First-principles data

Crystal; Symmetry; Case; Functional; Remark; Result
Th3P4-type trizirconium tetranitride; -; neutral nitrogen vacancy defect (v_{N}); r2SCAN with the RPA's correction; -; energy of a vacancy of N with the RPA's correction 2.59 eV
triclinic Ga7O28PSi7Tc; P1, #1; -; r²SCAN; -; bulk modulus 113 GPa
Nd2MgNiO6; P21/c; -; r2SCAN+U; 4f moments left out; magnetic moment 0.00 μB/atom
tetragonal As3In4Se; I-42m, #121; -; r2SCAN+rVV10; -; bulk modulus 50 GPa
ZnGa3ON3; P1; -; G0W0 with spin-orbit coupling; -; calculated band gap 2.92 eV
triclinic Bi4Hg3Sb2; P-1, #2; -; r2SCAN+rVV10; -; calculated band gap 0.00 eV
monoclinic Br3ClTa(20-1) surface; C2/m, #12; -; r²SCAN; -; surface energy 0.03 J/m2
WRe2Ni9; P63/mmc; -; r²SCAN; the magnetic order is undecided; "largest atomic moment 0.57 μB; magnetisation 0.00 T; size of the spin polarisation at Fermi level 0.00 %; lead of parallel spins over the best other order -3 meV per magnetic atom"
Ti2TaMnCo4; P4/mmm; -; r²SCAN; -; calculated band gap 0.00 eV
tetragonal Al2AuLu(110) surface; P4/mmm, #123; -; PBEsol; -; surface energy 1.25 J/m2
orthorhombic AsCl13PSb; Cmc21, #36; -; r2SCAN+rVV10; -; volume 28.1 Å³/atom
HP-bismuth trioxide(10-10) surface; P31c, #159; -; r²SCAN; -; ionization potential 5.57 eV
rhombohedral Ni5O12Pt3; R3c, #161; -; r2SCAN+U; -; bulk modulus 209 GPa
orthorhombic CdO12Pt2Ru3; Cmmm, #65; -; r²SCAN; -; "largest atomic moment 0.97 μB; magnetisation 0.00 T; size of the spin polarisation at Fermi level 0.00 %"
beta-SeO2; Pmc21; -; an optimally tuned hybrid (PBE-based, with a spin-orbit correction); -; calculated excess of the least direct gap over the band gap, by the optimally tuned hybrid 0.25 eV
trigonal ordered BeTe0.25Se0.75; P3m1, #156; -; r2SCAN+rVV10; -; calculated least direct gap 2.72 eV
tetragonal CMn2; I4/m, #87; -; r²SCAN; -; "mean surface energy of the equilibrium shape 1.20 J/m²; flatness of the equilibrium shape 1; elongation of the equilibrium shape 1.14; formation energy of a 5 nm particle 0.237 eV per atom"
NiWN2; P63/mmc; (10-13) surface; r²SCAN; -; work function 4.74 eV
CuAl2-type dimolybdenum boride(312) surface; -; -; r²SCAN; -; surface energy 3.23 J/m2
orthorhombic Bi12MnO20(110) surface; I222, #23; slab: large; the study of adsorption in HSE06 (starting from r2SCAN's structures); -; adsorption energy of NH3 by HSE06 -0.49 eV
CrNb10VAsTe15; Pm; -; r²SCAN; -; "shear modulus 33 GPa; Young's modulus 83 GPa"
tetragonal Be8Cu7Ni2Pb; P4/nmm, #129; -; r²SCAN; -; volume 10.8 Å³/atom
CuMg4O5; P-1; -; r2SCAN+U; -; "density 4.28 g/cm³; energy above competing phases 33 meV/atom"
cubic pyrochlore yttrium digermanate; -; -; HSE06; -; "calculated least direct gap 5.40 eV; calculated band gap with spin-orbit coupling 5.29 eV; density 5.97 g/cm³; energy above competing phases 11 meV/atom"
orthorhombic AcLuSe3; Pnma, #62; -; DD-r2SCANH with spin-orbit coupling; -; excess of the least direct gap over the band gap by DD-r2SCANH 0.00 eV
tetragonal strontium dioxide (SrO2); I4/mmm, #139; -; r2SCAN0; -; magnetic moment 0.00 μB/atom
monoclinic Gd2O10Rb5Sc3; P2/c, #13; -; HSE06; -; "calculated least direct gap 4.80 eV; calculated band gap with spin-orbit coupling 4.76 eV"
CrO6Sr2W double perovskite(100) surface; I4/m, #87; -; r²SCAN; -; surface energy 1.17 J/m2
orthorhombic Co8Li3Si8Ta5Ti3(100) surface; Amm2, #38; ISPIN = 1; r²SCAN; may be polar; surface energy 2.58 J/m2
triclinic FeGe16O48PSi6; P1, #1; -; r²SCAN; -; "density 3.78 g/cm³; energy above competing phases 61 meV/atom; cohesive energy 5.34 eV/atom"
tetragonal GeO6Sr2Ti; P4/mmm, #123; -; r²SCAN; -; formation energy -2.96 eV/atom
monoclinic aluminium antimonate (AlSbO4); P2/c, #13; -; r²SCAN; -; "density 5.89 g/cm³; energy above competing phases 11 meV/atom; cohesive energy 5.22 eV/atom"